| crystal | symmetry | case | theory | remark | result |
|---|---|---|---|---|---|
| Sr2ScTaO6 | C2/c | +0.5% biaxial strain in the (001) plane | PBEsol | - | maximum first-shell Sc–neighbour separation r_max 2.097 Å; relative change in the (001) interplanar spacing -0.448 % |
| CuAu-ordered InGaP2 | P-4m2 | +2% biaxial strain in the (001) plane, other dimensions held | PBE | - | E(ε) − E(0) 8.124 meV/atom; average in-plane stress (σ_xx + σ_yy)/2 (tensile > 0) 2.735 GPa |
| Hf₃Se₅Te₃Zr | Pm, no. 6 | ε_biax = -3% in the (001) plane | PET-MAD-S 1.6+D3(BJ) (machine-learned potential) | - | volume per atom 26.0 Å^3/atom |
| BGa₂InP₄ | Pm, no. 6 | - | GFN1-xTB (tight binding) | - | volume per atom 20.5 Å^3/atom |
| Ge₂SSe | - | two-dimensional structure | HSE06@PBE | doubtful: the step to a band edge, which was taken from another method's bands, may not hold here | theoretical band gap 1.40 eV |
| CsRbCl₈ (cesium rubidium chloride) | Pc, no. 7 | ε_biax = -0.75% in the (100) plane | HSE06@PBE | - | theoretical direct gap E_g,dir 3.850 eV |
| Sr3ZrTi2O9 | P-3m1 | - | WC | - | volume per atom 12.6 Å^3/atom |
| Ga₅AlN₆ (gallium aluminum nitride) | P3m1, no. 156 | - | PBEsol | - | theoretical band gap 2.12 eV |
| KNaBr₂ (potassium sodium bromide) | P-3m1, no. 164 | in the KAgBr₂ lattice | PBEsol | - | directionally averaged hole effective mass (harmonic mean) 1.023 mₑ |
| Bi₃GaGeTe₇ | P3m1, no. 156 | - | vdW-DF2 | - | electronic density of states near the Fermi level (within about 0.4 eV) 0.314 states/eV per atom |
| ZrTaN2 | P-6m2 | on the lattice of ZrMoN2 | r2SCAN | - | electronic density of states near the Fermi level (within about 0.2 eV) 0.431 states/eV per atom; average v_F 6.446 10⁵ m/s |
| NaYSi2O6 | P4/mmm | at 4 GPa | PET-OMat-S (machine-learned potential) | - | K_0 239 GPa |
| SnSi2O6 | C222 | +3% uniaxial strain along [010] | PBEsol | - | volume per atom 16.4 Å^3/atom |
| BrFTl₂ | P4/mmm, no. 123 | - | SevenNet-0 (machine-learned potential) | - | Hill shear modulus 6.47 GPa; E_VRH 17.56 GPa; single-crystal elastic constant C11 28.59 GPa; single-crystal elastic constant C12 21.51 GPa; single-crystal elastic constant C13 9.78 GPa; single-crystal elastic constant C33 44.31 GPa |
| GeO₆SnZn₂ | C2/m, no. 12 | uniaxial strain ∥ [001]: +2% | r2SCAN | - | E(ε) − E(0) 3.117 meV/atom; uniaxial stress (tension positive) 4.615 GPa |
| AsBr₂RbSn₂ | P-6m2, no. 187 | - | PBEsol | - | K_0 31 GPa |